Simulation summary

Compound & Space group & System & Method & Remark & Result \\
\hline
amorphous In-Zn mixed oxide with a molar In-to-Zn ratio of 5:1 & - & In atom (bonded to 6 O at 2.10 to 2.26 Å), non-defective cell, melt-quench realization 1 & HSE06 on r2SCAN geometries & such values missed their lab check, which had only other elements; a learned potential made the glass & QCC C_Q for In-115 67 MHz \\
O-site vacancy in amorphous quaternary In–Ga–Zn–O, In:Ga:Zn = 3:1:1 & - & 168-atom supercell, sample 7 & r2SCAN + transition-state theory & a learned potential made the glass; not checked against measurements; corrected for the glass's own relaxation & activation energy for defect diffusion (charge +2, 100–400 °C) 0.79 eV; log₁₀(D₀ / cm² s⁻¹) for charge state +2, 100–400 °C -2.0 \\
gas-phase dissociative ionization e⁻ + AlMe2(StBu) → AlMe2⁺ + StBu + 2 e⁻ & - & - & r2SCAN-D4//ωB97X-D3(BJ) & not checked against measurements & reaction threshold energy from thermochemistry at 0 K 10.08 eV \\
β-ZrF$_{4}$(100) surface & - & reaction Zr(HCOO)4* → Zr vacancy + Zr(HCOO)4(g) at a top Zr atom (originally bonded to 6 F), 1.54 nm^2 surface supercell & HSE06-D3(BJ)//r2SCAN+rVV10 & not checked against measurements; a state may be metastable & E$_{des}$ of the etch product 4.05 eV \\
hydroxylated α-Al$_{2}$O$_{3}$(0001) slab bearing 15.3 bridge-bonded OH per nm² & - & etch step *Al + *OH + HCl(g) + H2O(g) → *Al-Cl + H2O(g) + H2O(g) (HCl turning OH into H2O, with H2O as the proton's relay), 1.37 nm^2 surface supercell & RPBE//r2SCAN+rVV10 & not checked against measurements & reaction energy at infinite separation of both reactants and products 0.34 eV; E(adsorbed products) − E(separated reactants) -0.08 eV; energy required to desorb both product molecules into the gas phase 0.43 eV \\
isolated neutral Te–Pt atom pair & - & lowest electronic state found, unrestricted calculation & scalar-relativistic r2SCAN & - & ⟨S^2⟩ at 0.4 Å separation 2.01; ⟨S^2⟩ at 0.45 Å separation 0.00; ⟨S^2⟩ at 0.5 Å separation 0.00; ⟨S^2⟩ at 0.6 Å separation 2.02; ⟨S^2⟩ at 0.7 Å separation 0.00; ⟨S^2⟩ at 0.8 Å separation 0.00 \\
clean Cu(111) & - & reaction HfCp(NMe2)3 → C11H22HfN3* + H* (by C-H scission; HfCp(NMe2)3 = (cyclopentadienyl)tris(dimethylamido)hafnium) at a full inhibitor layer of methanesulfonic acid (bound by MeSO3H → CH3SO3* + ½ H2; 5.4 per nm²), simulation cell cross-section 1.48 nm² & r2SCAN+rVV10 & not checked against measurements; a spectator ligand has slipped on or left its metal; an unconfirmed saddle; the inhibitors move aside, over an unknown barrier; the reference layer relaxed to a lower form & ΔE‡ relative to the separated reactants 1.05 eV; transition-state energy relative to the adsorbed state 1.79 eV; change in transition-state energy due to the inhibitor (inhibited − uninhibited, most favorable site on each) 1.70 eV \\
the reaction MoH2(cyclo[CCHCHCHCH])(Cp)* → MoH2(Cp)* + cyclo[CCHCHCHCH]* on Si-terminated Mo3Si(110) & - & - & rev-vdW-DF2 & this method puts whole depositions too far uphill & reaction energy with each species adsorbed separately -0.11 eV \\
ferroelectric LiTaO3 & R3c & interstitial Ru & DD-RSH-CAM & a lower state may be missing; less sure for a partly filled d or f shell; this method missed its lab check & trap level E$_{t}$ − E$_{v}$ (4+/5+) 2.13 eV; trap depth E$_{c}$ − E$_{t}$ (4+/5+) 4.49 eV; trap level E$_{t}$ − E$_{v}$ (3+/4+) 2.99 eV; trap depth E$_{c}$ − E$_{t}$ (3+/4+) 3.63 eV; trap level E$_{t}$ − E$_{v}$ (2+/3+) 3.62 eV; trap depth E$_{c}$ − E$_{t}$ (2+/3+) 3.01 eV \\
an O vacancy with added NH near the interface of amorphous HfO2 on amorphous In2O3 & - & 0.0 Å into the amorphous HfO2 from interface 1 & HISS & one site in one model; a metastable level in HSE06; the glass itself may hold the carrier; the passivant doesn't stay bonded at the defect; includes a wider rearrangement of the stack; its depth differs with its charge; the same calculation in HSE06 missed its lab check & +3/+2 CTL referenced to the VBM of amorphous In$_{2}$O$_{3}$ 2.73 eV \\
isolated neutral B–Sn atom pair & - & lowest state found, positive when the dipole vector (− to +) points toward Sn & scalar-relativistic r2SCAN & - & net electric dipole at a pair distance of 0.9 Å 0.44 D; net electric dipole at a pair distance of 1 Å 0.80 D; net electric dipole at a pair distance of 1.1 Å 1.01 D; net electric dipole at a pair distance of 1.2 Å 1.06 D; net electric dipole at a pair distance of 1.3 Å 1.03 D; net electric dipole at a pair distance of 1.4 Å 0.98 D \\
cubic yttrium sesquioxide & - & boron-on-yttrium substitution, at the 8a Wyckoff position, CN = 6 (O), d$_{avg}$ = 2.28 Å, Δμ$_{i}$ = 0 for all exchanged species, referenced to the pure elements & r2SCAN with HSE06 band edges & not checked against measurements & formation energy ΔE$_{f}$ with the Fermi level at the center of the bandgap 5.56 eV; equilibrium charge state for a mid-gap Fermi level 0.00 e \\
amorphous Ga-Zn mixed oxide with a molar Ga-to-Zn ratio of 2:1 & - & Ga atom (with a share of the trapped electrons; neighbours O at 1.84, 1.93 and 1.99 Å; nearest metal Ga at 2.61 Å; 1.45 Å from the defect) at an O vacancy (charge 0; the missing O was bonded to 3 Ga; nearest metals Ga at 1.4 Å, Ga at 1.6 Å, Ga at 2.3 Å, Ga at 3.4 Å and Zn at 3.4 Å) & r2SCAN ΔSCF & not checked against measurements; a learned potential made the glass & gallium 2p core-level binding energy minus its mean value in the film without defects -0.34 eV \\
reaction IrCp(CO)2* + O* → IrCp(CO)* + CO2* on Ir(211) & - & - & RPBE//rev-vdW-DF2 & this method puts whole depositions too far uphill; a pose with a barely broken bond is lower & reaction energy with each species adsorbed separately 0.37 eV \\
4H-carborundum & P6$_{3}$mc, no. 186 & native silicon interstitial, 4H structure, net charge +2 & DFT (r2SCAN) & such values missed their lab check & initial-state C 1s BE shift vs. the perfect crystal (avg. of 3 atoms, 1.9 Å from defect center) 2.25 eV; initial-state C 1s BE shift vs. the perfect crystal (avg. of 3 atoms, 2.7 Å from defect center) 0.84 eV; initial-state C 1s BE shift vs. the perfect crystal (avg. of 3 atoms, 3.6 Å from defect center) 0.96 eV \\
C(CH$_{3}$)CH$_{2}$CH$_{2}$CH$_{2}$CH ring adsorbed on Al/Sc-terminated Al$_{3}$Sc(111) & - & - & rev-vdW-DF2 & - & ΔZPE of adsorption 0.01 eV; total net Bader charge summed over the adsorbate atoms -0.11 e; adsorption-induced work function change at a coverage of one adsorbate per 1.16 nm² -0.52 eV; largest harmonic frequency of the adsorbed species 3062 cm-1 \\
reaction HF* + O* → OH* + F* on Al-terminated θ-CuAl2(001) & - & - & rev-vdW-DF2 & - & F-H bond length in the transition state (breaking bond) 0.99 Å; d$_{TS}$(H-O), forming bond 1.56 Å; ν$_{imag}$ of the transition state (magnitude, slab frozen) 88 cm-1; total net Bader charge of the adsorbed species in the TS geometry -1.75 e; ΔE$_{ZPE}$‡ for the forward reaction 0.04 eV \\
the gas-phase ion-pair formation e⁻ + ZrF3Cl → ZrF2Cl⁺ + F⁻ + e⁻ & - & - & B2GP-PLYP-D3(BJ)//ωB97X-D3(BJ) & not checked against measurements & reaction threshold energy from thermochemistry at 0 K 11.21 eV \\
wurtzite AlN & P63mc & interstitial Si, in the lowest form on its migration path & DFT (PBEsol) & depends on the cell's size; a rival form or path lies close; not checked against measurements & relaxation volume for q = +4, E$_{F}$ at the VBM 8.2 Å3; V$_{rel}$ (q = +4, E$_{F}$ = CBM) 34.6 Å3 \\
Ge-H oxidation of Ge(GeH$_{3}$)(OH)$_{2}$-H (Ge cluster model) by H$_{2}$O$_{2}$(aq) & - & oxidation in a single elementary step, 1 molar etchant, 3 more waters included explicitly & ωB97M-V/SMD//B3LYP-D4 & this method missed its lab check & electronic energy of the pre-reaction complex with respect to the separated reactants -44.4 kJ mol⁻¹; electronic energy of the product complex relative to the isolated reactants -429.4 kJ mol⁻¹ \\
wurtzite AlN with 27.1% Sc on the cation sublattice & - & zero pressure, single Al$_{35}$Sc$_{13}$N$_{48}$ SQS realization, uniform (no nucleation or domain walls) switching through the layered hexagonal structure & DFT-LDA & the same calculation in r2SCAN+rVV10 missed its lab check; real films switch at far lower fields & intrinsic switching field from the maximum slope of the energy path, forward 11.9 MV/cm; intrinsic E$_{c}$ from the steepest slope of the path (backward) 11.5 MV/cm \\
rutile-structured TiO$_{2}$ with 2 aluminum substituted for titanium and 1 missing oxygen atom per 8 formula units & - & lowest-energy arrangement considered, (101) film with in-plane lattice parameters fixed to those of SnO$_{2}$, SG P1, axes as in ideal rutile & DFT-LDA & the same calculation in PBEsol on the r2SCAN+rVV10 structure missed its lab check & ε$_{∞}$,aa 5.12; ion-clamped dielectric constant along b 5.19; high-frequency dielectric constant along c 6.34 \\
second transition state in the aqueous cleavage of the Si-O bond of SiF3-OB(OH)2 (a cluster model of borosilicate glass) by OH⁻ & - & 3 further explicit waters, etchant at 1 mol/L, associative path; at this point: Si-O forms & B3LYP-D4/C-PCM & - & Si–O(leaving group) distance 1.685 Å; magnitude of the imaginary vibrational frequency 57 cm-1; incipient Si–O bond length 2.996 Å; entering group–reaction centre–leaving group angle 74 deg \\
180° polarization domain wall on the (110) plane of orthorhombic Hf$_{0.5}$Zr$_{0.5}$O$_{2}$ (space group No. 29, Pca2_1) & - & with the tetragonal pattern kept and the polar layers shifted by half a cell, cations ordered in planes that alternate along a & HSE06 on r2SCAN+rVV10 geometries & not checked against measurements & domain wall energy 337.1 mJ/m²; E$_{b}$ for whole-wall migration by one step, oxygen staying within its cation tetrahedron 20.3 mJ/m² \\
the reaction CCCHO* → CHCC* + O* on Mo(111) & - & - & rev-vdW-DF2 & this method missed its lab check & forward activation barrier from the adsorbed reactant 0.48 eV \\
Ti$_{2}$CS MAX phase & - & r²SCAN geometry & r2SCAN + Boltzmann transport with a constant mean free path & this method missed its lab check & apparent Hall density at T = 295 K based on the magnitude of the average R$_{H}$ 0.385 ×10²² cm⁻³; Hall mobility per nanometre of carrier mean free path (T = 295 K) 5.64 cm²/(V s) \\
asymmetric 53° grain boundary (12 -10 -2 3)/(-4 -6 10 13) in hcp Ru with interstitial O & - & site ranked 30 of 161 by stability with a machine-learned interatomic potential (1 = most stable), 0.77 solute atoms/nm² & DFT (PBEsol) & not checked against measurements & binding energy relative to the solute's most stable bulk Ru site, negative when bound -1.80 eV \\
amorphous In-Ga-Zn-O (In:Ga:Zn = 3:2:1) & - & O atom (bonded to 1 In, 2 Ga and 1 Zn at 1.88 to 2.42 Å), non-defective cell, melt-quench realization 1 & LAK on r2SCAN geometries & such values missed their lab check; a learned potential made the glass & ¹⁷O quadrupolar coupling constant C_Q 4.46 MHz \\
monoclinic zirconium(IV) oxide & P2$_{1}$/c, no. 14 & interstitial zinc atom & G₀W₀@r2SCAN + r2SCAN relaxation energies & a lower state may be missing; the host's gap may be too narrow; not converged with the cell's size; not checked against measurements & trap level E$_{t}$ − E$_{v}$ (0/2+) 4.27 eV \\
non-crystalline Si$_{3}$N$_{4}$ with 4.3 surface NH$_{2}$ and 4.3 surface NH per square nanometer & - & reaction N-H* + HfCp(NMe2)3 → N-Hf(C5H5)(NMe2)2* + HNMe2 (HfCp(NMe2)3 = (cyclopentadienyl)tris(dimethylamido)hafnium) at a full inhibitor layer of CF3COOH (bound by CF3COOH + NH2* → C2O2F3* + NH3; 3.4 per nm²), simulation cell cross-section 1.16 nm² & r2SCAN+rVV10 & not checked against measurements; from a constrained structure, not a true saddle; its edge-sharing tetrahedra may be unusually reactive; one patch of a glass that a learned potential made; the slab has a lower form & ΔE‡ relative to the separated reactants 1.67 eV; transition-state energy relative to the adsorbed state 2.51 eV; change in transition-state energy due to the inhibitor (inhibited − uninhibited, most favorable site on each) 2.15 eV \\
W adatom on W(110), 3% biaxial tension & - & - & transition-state theory on RPBE with r2SCAN+rVV10's prefactor & not checked against measurements & k$_{hop}$ per path along the easiest direction (T = 25 °C) 7.8e-05 s⁻¹; k$_{hop}$ per path along the easiest direction (T = 100 °C) 0.15 s⁻¹; k$_{hop}$ per path along the easiest direction (T = 250 °C) 800 s⁻¹; k$_{hop}$ per path along the easiest direction (T = 400 °C) 94000 s⁻¹ \\
amorphous HfO$_{2}$ with 6.7 OH/nm² & - & reaction [C2H5O]* + HfCl4 → Cl* + [C2H5O]HfCl3 at a full inhibitor layer of ethanol (bound by EtOH + OH* → C2H5O* + H2O; 5.9 per nm²), less one molecule per cell,, supercell area 1.19 nm², p$_{gas}$ = 10 Pa & transition-state theory on rev-vdW-DF2//r2SCAN+rVV10 & not checked against measurements; in the adsorbed product the ligand only bridges to the surface; one patch of a glass that a learned potential made; the separated products may be too high; with estimated vibrations & Arrhenius activation energy for desorption of the gaseous product at 250 °C 0.74 eV; 250 °C desorption rate constant of the gaseous product, as log10(k/s⁻¹) 12.9 \\